DFT results

Compound	System	Method	Remark	Segregation energy from a substitutional site in bulk NiAl (negative if bound) [eV]
substitutional W on the Al site at the Σ3 (112)[1-10] symmetric tilt grain boundary of CsCl-type NiAl	solute at the most compressed Al site of the GB, 1 atom per 0.80 nm²	DFT-r2SCAN	not checked against measurements	-0.09